orthorhombic Ca5 Sr1 Zn6 in #65 was studied in r²SCAN, where its unscreened free-carrier plasma energy ħω_p equals 5.25 eV, its unscreened plasma energy (minimum over polarisation directions) equals 4.96 eV, its lowest plasmon energy equals 9.53 eV, its quasi-static Q_LSPR (−ε_1/ε_2) at 633 nm equals 0.15, its opaque-surface solar absorptance α_sol equals 30 % and its luminous transmittance T_lum for a 10 nm thin film equals 37 %. MgIn2 in Cmcm was studied in r²SCAN, where its unscreened free-carrier plasma energy ħω_p equals 8.78 eV, its unscreened plasma energy (minimum over polarisation directions) equals 8.30 eV, its lowest plasmon energy equals 11.23 eV, its quasi-static Q_LSPR (−ε_1/ε_2) at 633 nm equals 2.6, its opaque-surface solar absorptance α_sol equals 11 % and its luminous transmittance T_lum for a 10 nm thin film equals 15 %. orthorhombic Hf1 Pd1 Pt1 Rh1 in #47 was studied in r²SCAN, where its unscreened free-carrier plasma energy ħω_p equals 4.38 eV, its unscreened plasma energy (minimum over polarisation directions) equals 4.20 eV, its lowest plasmon energy equals 9.71 eV, its opaque-surface solar absorptance α_sol equals 46 %, its luminous transmittance T_lum for a 10 nm thin film equals 15 % and its hyperbolic bandwidth equals 0.00 eV. tetragonal Cu1 Rh1 Zn2 in #139 was studied in r²SCAN, where its unscreened free-carrier plasma energy ħω_p equals 6.76 eV, its unscreened plasma energy (minimum over polarisation directions) equals 5.78 eV, its lowest plasmon energy equals 11.71 eV, its quasi-static Q_LSPR (−ε_1/ε_2) at 633 nm equals 0.57, its opaque-surface solar absorptance α_sol equals 35 % and its luminous transmittance T_lum for a 10 nm thin film equals 34 %.